DFT results

[mBJ] Bi2InSbTeSe5 in Cm: calculated band gap Eg = 0.72 eV
[LDA] trigonal cesium thallium titanium fluoride CsTlTiF6 in P3m1: bulk modulus B0 = 39 GPa
[SevenNet-0 (machine-learned potential)] monoclinic ordered NiGe0.5Si0.5 in P21/m: modulus of rigidity (Hill average) = 34.58 GPa, E_VRH = 96.19 GPa
[GGA-PBE] HfSnS4 in Imma, (110) surface, 7.7 Å film: calculated band gap Eg = 0.94 eV
[PET-OMAD-S (machine-learned potential)] BiSbSTe2 in Cm: modulus of rigidity (Hill average) = 16.56 GPa, E_VRH = 42.23 GPa, Poisson's ratio (Hill) = 0.275, vL (polycrystal) = 2.777 km s⁻¹, polycrystalline shear wave velocity = 1.548 km s⁻¹, θD from the mean sound velocity = 165.7 K
[HSEsol] beta-Si3N4 in P63/m: calculated band gap Eg = 5.68 eV; vs observed: Si3N4 (amorphous): band gap = 5.0 eV (stoichiometric)
[LDA] monoclinic VSn2S3Se3 in Cm (remark: doubtful): ΔHf = -0.53 eV per atom
[r2SCAN+D3(BJ)] 2H-CuInO2 in P63/mmc, (11-20) surface, 8.3 Å film: conduction band minimum below the vacuum level = 4.07 eV
[HSE] AlAs, (110) film, about 14 Å thick, with Sb for the outermost As: calculated band gap Eg = 0.99 eV
[PBE+D3] β-Sn3N4: calculated occupied-unoccupied gap = 0.031 eV
[HSE06@PBE] Si4H, 2D slab: calculated band gap Eg = 1.62 eV
[GGA-PBE] rhombohedral Be3ZnSTe3 in R3m (remark: doubtful): electron effective mass m* = 0.26 mₑ
[PBE+D3(BJ)] hexagonal WSSe in P-6m2, Br(Se) (site 2 of 2), 1 in 16 (remark: doubtful: the cell isn't fully relaxed): substitution energy E_sub = 1.31 eV
[PET-OMat-S (machine-learned potential)] ScAl3Ga4S12 in R3: atomic volume = 18.7 Å³/atom
[GGA-PBE] HgIn, (11-20) film, about 7 Å thick, with Tl for the outermost Hg: mean nearest-neighbour distance = 3.061 Å, vertical distance between the top and bottom atoms = 5.636 Å, nearest-neighbour separation between a substitutional atom and the host film = 3.124 Å
[GGA-PBE] hexagonal cadmium manganese oxide Cd2Mn3O8 in P63mc, F(O) (next to 3 Mn), 1 in 16: cell parameter a = 6.050 Å, length of lattice vector c = 10.14 Å, doped-site bond distance d_avg, averaged over the 3 nearest neighbours = 2.139 Å, per-atom volume change ΔV/V0 = 1.375 %